Simulation summary

[HSE03] MgIn2Se4 (P-42m): calculated lowest direct bandgap = 1.900 eV
[PET-OMat-S (machine-learned potential)] silver iron disulfide (AgFeS2) (I-4): enthalpy of formation = -0.2 eV/atom